Y2CuAuAl6 in P4mm / DFT-r2SCAN / plasma frequency along the a axis 4.7 eV / Drude plasma energy ħω_p in the c direction 3.4 eV
Sr₅Sn₃ in I4/mcm / HSE06 with spin–orbit coupling / σ/τ at zero doping and T = 300 K 5.5 ×10¹⁸ per Ω m s / σ/τ at zero doping and T = 600 K 9.1 ×10¹⁸ per Ω m s / σ/τ at zero doping and T = 900 K 13 ×10¹⁸ per Ω m s
IrGeP in Pmn2₁ / HSE06 with spin–orbit coupling / undoped conductivity σ along lattice vector c divided by scattering time τ at room temperature 0.00030 ×10¹⁸ per Ω m s / undoped conductivity σ along lattice vector c divided by scattering time τ at 600 K 0.075 ×10¹⁸ per Ω m s / undoped conductivity σ along lattice vector c divided by scattering time τ at 900 K 0.70 ×10¹⁸ per Ω m s
stannite-type copper zinc tin sulphide, hole-type charge carriers / HSE06 with spin–orbit coupling / thermoelectric power at room temperature and a carrier density of 1e+18 cm⁻³ 556 μV/K / thermoelectric power at room temperature and a carrier density of 1e+19 cm⁻³ 361 μV/K / thermoelectric power at room temperature and a carrier density of 1e+20 cm⁻³ 184 μV/K / thermoelectric power at room temperature and a carrier density of 1e+21 cm⁻³ 64 μV/K
potassium monophosphide in P2₁2₁2₁, hole-type charge carriers / HSE06 with spin–orbit coupling / maximum power factor divided by relaxation time at room temperature 8.0 ×10¹⁰ W/(m K² s) / maximum power factor divided by relaxation time at 600 K 24 ×10¹⁰ W/(m K² s) / maximum power factor divided by relaxation time at 900 K 44 ×10¹⁰ W/(m K² s)
BaNi₂S₄ in P2₁/m, n-type carriers / r2SCAN with spin–orbit coupling (remark: The undoped crystal's own electrons and holes change the coefficient by 10 μV/K or more up to 10¹⁸ per cm³ at 600 K and up to 10¹⁹ at 900 K, and the second set's often at heavier doping and lower temperature too. Those values hang on the gap, and on giving electrons and holes the same relaxation time. r2SCAN usually makes a gap too narrow. HSE06 gives these bands a gap of 1.95 eV) / maximum power factor divided by relaxation time at room temperature 10 ×10¹⁰ W/(m K² s) / maximum power factor divided by relaxation time at 600 K 21 ×10¹⁰ W/(m K² s) / maximum power factor divided by relaxation time at 900 K 29 ×10¹⁰ W/(m K² s)
C15 TaV₂ / DFT-r2SCAN / pressure coefficient of the highest-frequency mode 3.2 cm-1/GPa / Gruneisen parameter of the highest phonon mode 1.88 / lowest Grüneisen parameter among modes from 50 cm-1 upward 1.0 / bulk modulus 208 GPa [experiment: bulk modulus 194 GPa (C15, 298 K)]
BiB2O4(OH) in P31, at 300 K / DFT-r2SCAN / κL 1.3 W/mK / kL (no isotope scattering) 1.3 W/mK / κL at 100 nm grain size 1.2 W/mK / phonon thermal diffusivity Dph 0.54 mm²/s / volumetric specific heat at constant volume 2.38 MJ/(m³ K) / specific-heat-weighted anharmonic phonon linewidth in percent of frequency 4.0